Within v2-sregTM, the (001) surface of VNbO4 (P2/c) (7.5 Å film) is found to have a largest spin moment on one atom of 1.765 μB. ordered Hf0.25Zr0.25Ti0.5N (R-3m, rhombohedral) was studied in DFT (r2SCAN), where its lattice constant a equals 3.125 Å and its lattice constant c equals 30.35 Å. Within hybrid DFT (HSE06), Sb on the Bi site (site 2 of 2) in SrBi2ZrO6 (R3, rhombohedral) (1/8 substitution) is found to have a substitution energy of -0.58 eV. Within DFT-PBEsol, a neutral Pt vacancy in Pt2CuZn (P4/mmm) (32-atom cell, from the pure elements) is found to have a defect formation energy of 1.72 eV. A (100) slab of EuC2 (europium dicarbide) (I4/mmm, tetragonal) (thickness t = 5.7 Å) was studied in DFT-PBEsol, where its work function equals 3.40 eV. A (11-20) slab of ordered Mg0.2Cd0.8S0.6Se0.4 (R3m, rhombohedral) (thickness t = 6.3 Å) was studied in DFT (r2SCAN), where its electron affinity equals 3.79 eV. Li2RaSiS4 (I-42m, tetragonal) was studied in N12, where its hole mass (harmonic mean over directions) equals 1.191 m_e. BeZnSe2 (Pmc21) was studied in hybrid DFT (HSE06), where its energy of formation equals -0.88 eV/atom. Cd on the In site in LiCuIn2Se4 (I-42m, tetragonal) (1/8 substitution) was studied in DFT (r2SCAN), where its lattice constant a equals 5.867 Å, its lattice constant c equals 11.77 Å, its mean distance from the doped site to its 4 nearest neighbours equals 2.641 Å and its change in volume per atom equals 0.128 %. A (110) slab of NbW2Mo (F-43m, cubic) (thickness t = 9.0 Å) was studied in MACE-MPA-0 (machine-learned potential), where its surface energy equals 2.92 J/m2. Within optPBE-vdW, a neutral Sn-site vacancy (site 4 of 4) in Sn4GeSi9 (Cm, monoclinic) (42-atom cell, μ_i = μ_i(pure element)) (remark: doubtful: it includes the strain energy of another functional's geometry) is found to have a defect formation energy of 0.94 eV. Al on the Co site (6-fold site) in Ti4Co7Ge6 (Im-3m, cubic) (1/14 substitution) was studied in SCAN+rVV10 (remark: doubtful: it includes the strain energy of another functional's geometry), where its substitution energy equals 2.87 eV. Within DFT (r2SCAN), TiAgCuGa (F-43m, cubic) is found to have a volume of 14.9 Å³/atom. Ru3GeSi2 (P4/mmm, tetragonal) was studied in r²SCAN-L, where its density of states within about 0.2 eV of the Fermi level equals 0.160 states/eV per atom. Within PET-OMat-S (machine-learned potential), the (100) surface of AgInS2 (Pmn21) (4.1 Å film) is found to have a surface energy of 0.20 J/m2. Within DFT-PBEsol, Ru8SiGe7 (R3) is found to have a shear modulus (Hill average) of 91.36 GPa, a Young's modulus (Hill average) of 237.9 GPa, a highest zone-centre vibration of the computed cell of 408.8 cm⁻¹, an energy of mixing from RuSi and RuGe in the P213 structure of 5.174 meV/atom, a Poisson's ratio (Hill average) of 0.302 and a longitudinal speed of sound in a polycrystal of 5.670 km/s.